Formula, Symmetry, System, Method, Remark, Result
Ag2CuGeS4, I-4, "(110) surface, ending in half a plane of AgCu over S", r2SCAN meta-GGA, -, isotropic part of the surface stress tensor (positive for tension) 0.0 N/m
C-type yttrium oxide, -, Hf_Y–N_O, PBE0, -, "pairing energy ((Hf_Y–N_O) (q = +3) from Hf_Y (q = +1) + N_O (q = +2), isolated defects minus complex) -0.37 eV; pairing energy ((Hf_Y–N_O) (q = +1) from Hf_Y (q = +1) + N_O (q = 0), isolated defects minus complex) 0.32 eV; pairing energy ((Hf_Y–N_O) (q = 0) from Hf_Y (q = +1) + N_O (q = -1), isolated defects minus complex) 0.71 eV; pairing energy ((Hf_Y–N_O) (q = -1) from Hf_Y (q = 0) + N_O (q = -1), isolated defects minus complex) 0.46 eV"
PtYAs(0001), P6₃/mmc, a half-occupied layer of Y termination above Pt, r2SCAN meta-GGA, -, E_vac − E_F 2.2 eV
ZrPdBi₂O₆, C2, "Oᵢ defect, in the growth that favours it most", r²SCAN with HSE06 band edges, further charges may be stable, E_form (E_F at midgap) 0.69 eV
Sc₂Sr₃O₆, I4/mmm, "Tm_Sr defect, site 2a at 0 0 0, in the growth that favours it most", r²SCAN with HSE06 band edges, -, charge-state +1 formation energy (E_F at the VB maximum) -3.16 eV; charge-state 0 formation energy (E_F at the VB maximum) 0.85 eV
cadmium telluride, -, "molybdenum diffusing interstitially, +1 charge state, unpaired electrons: 5", RPA+ on HSE06's orbitals, this method missed its lab check, three-dimensional diffusion barrier 0.25 eV
SrSi₂B₂O₈(100), Pnma, "O (out of 3 O) termination above 2 B, 2 O (out of 3 O), 2 O, Sr, 2 O, 2 Si, O, O, 2 Si, 2 O, Sr, 2 O and 3 O, from the bulk band edges", HSE06 hybrid DFT, -, ionization energy 7.9 eV
Fe₂ErGe₂(101), I4/mmm, a half-occupied layer of Er termination above Fe, r2SCAN meta-GGA, -, outward relaxation of surface Er atoms relative to the slab center -0.37 Å
Bi₂CoTm₆(112̄0), P6̄2m, 2 Tm termination above CoBi₂, r²SCAN+rVV10, -, E_vac − E_F 3.2 eV
rhodochrosite (MnCO3), R-3c, "(10-14) surface, ending in O over MnCO", r²SCAN+U, -, computed surface bandgap E_g 4.10 eV
A-lanthanum oxide, -, N_O–Si_La, PBE0, -, (3+/2+) charge transition level above the VBM 2.38 eV; (2+/0) charge transition level above the VBM 2.48 eV; (0/2-) charge transition level above the VBM 5.14 eV
Ga₀.₉₃₃Mn₀.₀₆₇Sb, F4̄3m, random substitutional alloy, r²SCAN+rVV10, -, ΔH_mix 2.9 meV per atom; regular solution parameter Ω 0.092 eV per shared site; spin magnetisation per atom 0.14 μ_B/atom; volumetric mass density 5.55 g/cc; volume in excess of the Vegard's law prediction 0.1 %
In₈As₇P, F4̄3m, "Mg_In defect, site 16e at 0.62 0.62 0.62, in the growth that favours it most", r²SCAN+rVV10 with HSE06 band edges, -, charge-state 0 formation energy (E_F at the VB maximum) 0.88 eV; charge-state -1 formation energy (E_F at the VB maximum) 0.90 eV
spinel Sc₂FeS₄(110), -, "a half-occupied layer of ScS₂ termination above FeScS₂, from the bulk band edges", r2SCAN meta-GGA, -, ionization energy 5.1 eV
thenardite-type silver sulfate, -, F_O defect, r²SCAN with HSE06 band edges, -, (+/-) charge transition level above the VBM 1.74 eV; (+/-) charge transition level below the CBM 1.27 eV
strontium lutetium oxide, Pnma, Lu_Sr defect, r²SCAN with HSE06 band edges, further charges may be stable, no. of unpaired e⁻ (charge +1) 0.00; no. of unpaired e⁻ (charge 0) 1